Computed values

YCuSnS₃ (space group Ama2, no. 40) / r2SCAN / piezoelectric stress coefficient e$_{33}$ maximized over crystal orientation: 1.08 C/m² / maximum longitudinal piezoelectric strain coefficient: 12.3 pC/N / largest shear piezoelectric strain coefficient: 16.5 pC/N / absolute hydrostatic piezoelectric constant d$_{h}$: 14.6 pC/N / largest longitudinal piezoelectric voltage constant: 78.1 mV m/N / max. thickness-mode k²: 8.8 %
monoclinic MnBi$_{3}$O$_{7}$ (space group Pm) / r2SCAN+U and HSE06 / piezoelectric stress coefficient e$_{33}$ maximized over crystal orientation: 1.75 C/m² / maximum longitudinal piezoelectric strain coefficient: 12.0 pC/N / largest shear piezoelectric strain coefficient: 17.1 pC/N / absolute hydrostatic piezoelectric constant d$_{h}$: 16.6 pC/N / largest longitudinal piezoelectric voltage constant: 47.8 mV m/N / max. thickness-mode k²: 9.6 %
Se2S (space group C2) / r2SCAN+rVV10 and r2SCAN / piezoelectric stress coefficient e$_{33}$ maximized over crystal orientation: 0.55 C/m² / maximum longitudinal piezoelectric strain coefficient: 67.9 pC/N / largest shear piezoelectric strain coefficient: 145 pC/N / absolute hydrostatic piezoelectric constant d$_{h}$: 15.4 pC/N / largest longitudinal piezoelectric voltage constant: 575 mV m/N / max. thickness-mode k²: 18.9 %
tetragonal AlCu$_{2}$BS$_{4}$ (space group I-4) / r2SCAN / piezoelectric stress coefficient e$_{33}$ maximized over crystal orientation: 0.16 C/m² / maximum longitudinal piezoelectric strain coefficient: 1.6 pC/N / largest shear piezoelectric strain coefficient: 4.2 pC/N / absolute hydrostatic piezoelectric constant d$_{h}$: 0.0 pC/N / largest longitudinal piezoelectric voltage constant: 21.3 mV m/N / max. thickness-mode k²: 0.2 %
brushite CaHPO$_{4}$·2H$_{2}$O / r2SCAN+rVV10 and r2SCAN / piezoelectric stress coefficient e$_{33}$ maximized over crystal orientation: 0.43 C/m² / maximum longitudinal piezoelectric strain coefficient: 5.4 pC/N / largest shear piezoelectric strain coefficient: 7.9 pC/N / absolute hydrostatic piezoelectric constant d$_{h}$: 3.8 pC/N / largest longitudinal piezoelectric voltage constant: 95.8 mV m/N / max. thickness-mode k²: 3.7 %
tetragonal InPS$_{4}$ (space group I-4) / r2SCAN / piezoelectric stress coefficient e$_{33}$ maximized over crystal orientation: 0.15 C/m² / maximum longitudinal piezoelectric strain coefficient: 4.7 pC/N / largest shear piezoelectric strain coefficient: 20.1 pC/N / absolute hydrostatic piezoelectric constant d$_{h}$: 0.0 pC/N / largest longitudinal piezoelectric voltage constant: 61.3 mV m/N / max. thickness-mode k²: 0.6 %
cubic ordered Mg$_{0.75}$Hg$_{0.25}$Te (space group P-43m) / r2SCAN+rVV10 and r2SCAN / piezoelectric stress coefficient e$_{33}$ maximized over crystal orientation: 0.16 C/m² / maximum longitudinal piezoelectric strain coefficient: 4.2 pC/N / largest shear piezoelectric strain coefficient: 7.2 pC/N / absolute hydrostatic piezoelectric constant d$_{h}$: 0.0 pC/N / largest longitudinal piezoelectric voltage constant: 46.7 mV m/N / max. thickness-mode k²: 0.4 %
monoclinic lanthanum yttrium oxide (space group C2) / r2SCAN / piezoelectric stress coefficient e$_{33}$ maximized over crystal orientation: 0.20 C/m² / maximum longitudinal piezoelectric strain coefficient: 1.2 pC/N / largest shear piezoelectric strain coefficient: 2.2 pC/N / absolute hydrostatic piezoelectric constant d$_{h}$: 1.0 pC/N / largest longitudinal piezoelectric voltage constant: 8.7 mV m/N / max. thickness-mode k²: 0.1 %
monoclinic SmTlP$_{2}$Se$_{6}$ (space group P2$_{1}$) / r2SCAN+rVV10 and r2SCAN / piezoelectric stress coefficient e$_{33}$ maximized over crystal orientation: 0.15 C/m² / maximum longitudinal piezoelectric strain coefficient: 3.8 pC/N / largest shear piezoelectric strain coefficient: 5.9 pC/N / absolute hydrostatic piezoelectric constant d$_{h}$: 2.2 pC/N / largest longitudinal piezoelectric voltage constant: 35.5 mV m/N / max. thickness-mode k²: 0.4 %
MgFeCr4O8 (space group Cm) / r2SCAN+U and HSE06 / piezoelectric stress coefficient e$_{33}$ maximized over crystal orientation: 0.20 C/m² / maximum longitudinal piezoelectric strain coefficient: 1.1 pC/N / largest shear piezoelectric strain coefficient: 3.0 pC/N / absolute hydrostatic piezoelectric constant d$_{h}$: 0.1 pC/N / largest longitudinal piezoelectric voltage constant: 10.6 mV m/N / max. thickness-mode k²: 0.1 %
tetragonal HgAg$_{2}$SiS$_{4}$ (space group I-42m) / r2SCAN / piezoelectric stress coefficient e$_{33}$ maximized over crystal orientation: 0.37 C/m² / maximum longitudinal piezoelectric strain coefficient: 9.4 pC/N / largest shear piezoelectric strain coefficient: 22.1 pC/N / absolute hydrostatic piezoelectric constant d$_{h}$: 0.0 pC/N / largest longitudinal piezoelectric voltage constant: 77.5 mV m/N / max. thickness-mode k²: 1.2 %
monoclinic V$_{2}$ZrSe$_{4}$ (space group Cm) / r2SCAN and PBEsol+U / piezoelectric stress coefficient e$_{33}$ maximized over crystal orientation: 0.53 C/m² / maximum longitudinal piezoelectric strain coefficient: 5.3 pC/N / largest shear piezoelectric strain coefficient: 7.0 pC/N / absolute hydrostatic piezoelectric constant d$_{h}$: 0.6 pC/N / largest longitudinal piezoelectric voltage constant: 32.6 mV m/N / max. thickness-mode k²: 1.3 %